* Ge [Fd-3m], Hf substituting for Ge at the (111) coherent twin boundary, charge 0, relative to its site in the bulk: HSE06 on r2SCAN geometries (VASP) (remark: not checked against measurements) site energy (1.2 Å from the fault's middle, in hexagonal stacking) -0.119 eV, site energy (2.1 Å from the fault's middle, in cubic stacking) -0.071 eV
* a-InGaZnO4 (cooling rate 270 K/ps), Ga atom (with a share of the trapped electrons; neighbours O at 1.83, 1.84 and 1.91 Å; nearest metal Ga at 2.45 Å; 1.44 Å from the defect) at an O vacancy (charge 0; the missing O was bonded to 1 In and 2 Ga; nearest metals Ga at 1.4 Å, Ga at 1.5 Å, In at 2.3 Å, In at 3.3 Å and In at 3.7 Å): r²SCAN (remark: a learned potential made the glass; includes a lasting rearrangement of the glass) gain of s electrons in the atom's sphere (relative to the same atom without the defect) 0.06
* SiOC(CF3)(CHC(CF3)(O))* dissociation to Si* + hfac* on the (111) facet of copper, hfac: hexafluoroacetylacetonate: harmonic transition-state theory on RPBE//rev-vdW-DF2 (remark: only an estimate, as no saddle converged) log10 of the forward rate constant in s⁻¹ (200 °C) 13.0, log10 of the forward rate constant in s⁻¹ (300 °C) 13.1, log10 of the forward rate constant in s⁻¹ (400 °C) 13.1, log10 of the backward rate constant in s⁻¹ (300 °C, per site at unit coverages) 12.0
* clean In0.5Ga0.5As(110) surface, etch step HF(g) → F (on 1 In) + H (on 1 As) (HF splitting its H-F bond, starting over In and As), 1.46 nm² cell: r2SCAN+rVV10 (remark: not checked against measurements; the alloy is an ordered stand-in) activation barrier (from the adsorbed state) 0.36 eV, transition-state energy (relative to the separated reactants) -0.28 eV, reverse barrier 0.26 eV
* gaseous HN3, name: hydrazoic acid: ωB97M-V//ωB97X-D3(BJ) vertical ionization energy 10.70 eV, adiabatic ionization energy 10.59 eV
* am-Al2O3 with a surface F concentration of 7.2 at./nm², C atom (bonded to 3 H and O) of intact adsorbed MeOH, coverage 0.90 per nm²: PBEsol ΔSCF on r2SCAN+rVV10 geometries (remark: its lab check passed, but had no case like this; one small patch, and a learned potential made the glass; the surface is metastable, as it has a lower form) core-level C 1s binding energy (from the vacuum level of the adsorbate-free surface, calibrated to one measured line) 293.54 eV
* gaseous InHF, name: fluorohydridoindium: binary-encounter-Bethe (BEB) theory on Hartree-Fock orbitals with an ωB97M-V threshold (remark: not checked against measurements) total electron-impact ionization cross section at 70 eV 5.18 Å², total electron-impact ionization cross section at 100 eV 5.28 Å², total electron-impact ionization cross section at 200 eV 4.61 Å², total electron-impact ionization cross section at 500 eV 3.00 Å², total electron-impact ionization cross section at 1000 eV 1.91 Å²
* polar orthorhombic (Pca21) Hf0.75Zr0.25O2 with uncompensated vacancies on 3.12% of the O sites, stress-free, one quasi-random Hf24Zr8O62 cell, single domain, axis 1 the long one and 3 along the polarization as counted from fluorite: PBEsol (remark: not checked against measurements) elastic constant C11 377 GPa, elastic constant C22 377 GPa, elastic constant C33 349 GPa, elastic constant C23 123 GPa, elastic constant C13 115 GPa, elastic constant C12 152 GPa